Simulation summary

Al5N4P (I-4m2), neutral Al vacancy (site 3 of 3), 50-atom cell | r2SCAN meta-GGA | mean outward relaxation of the nearest neighbours around the defect: 0.273 Å | largest displacement of a host atom: 0.273 Å
RuPtAl4 (R-3m), neutral Ru on the Al site (Ru_Al) (10-fold site), 24-atom supercell | r2SCAN meta-GGA | mean outward relaxation of the nearest neighbours around the defect: -0.009 Å | largest displacement of a host atom: 0.184 Å
AgGaAl5 (P4/mmm), neutral Ag vacancy, 28-atom cell | r2SCAN meta-GGA | mean outward relaxation of the nearest neighbours around the defect: -0.084 Å | largest displacement of a host atom: 0.091 Å
Zr3VC2 (P6_3/mmc), neutral C vacancy (Vac_C), 36-atom supercell | r2SCAN meta-GGA (remark: not the ground state) | mean outward relaxation of the nearest neighbours around the defect: 0.093 Å
CsLaPbF6 (P3), neutral F vacancy (V_F) (8-fold site), 27-atom supercell | HSE06 hybrid DFT | mean outward relaxation of the nearest neighbours around the defect: -0.129 Å | largest displacement of a host atom: 0.513 Å
tetragonal zirconium oxysulfide (P4/nmm), neutral Zr vacancy (V_Zr), 24-atom supercell | r2SCAN meta-GGA | mean outward relaxation of the nearest neighbours around the defect: 0.167 Å | largest displacement of a host atom: 0.168 Å
MnPdP (P31m), neutral P on the Mn site (P_Mn), 27-atom supercell | r2SCAN meta-GGA | mean outward relaxation of the nearest neighbours around the defect: 0.029 Å | largest displacement of a host atom: 0.348 Å
inverse spinel NiFe2O4 (Imma), neutral O vacancy (next to 2 Fe and 2 Ni), 28-atom cell | r2SCAN meta-GGA | mean outward relaxation of the nearest neighbours around the defect: 0.133 Å | largest displacement of a host atom: 0.394 Å
YCo2Zn10 (C2/m), neutral Zn vacancy (V_Zn) (14-fold site), 26-atom supercell | r2SCAN meta-GGA | mean outward relaxation of the nearest neighbours around the defect: -0.015 Å | largest displacement of a host atom: 0.102 Å
V4AuSiC2 (P-6m2), neutral Si on the Au site (Si_Au), 32-atom supercell | r2SCAN meta-GGA | mean outward relaxation of the nearest neighbours around the defect: -0.017 Å | largest displacement of a host atom: 0.042 Å
B2NP (R3m), neutral B vacancy (V_B) (site 4 of 4), 32-atom supercell | r2SCAN meta-GGA | mean outward relaxation of the nearest neighbours around the defect: 0.114 Å | largest displacement of a host atom: 0.221 Å
Hf3Ti2C2N3 (Imm2), neutral Ti vacancy (next to 4 C and 2 N), 50-atom cell | r2SCAN meta-GGA | mean outward relaxation of the nearest neighbours around the defect: 0.117 Å | largest displacement of a host atom: 0.147 Å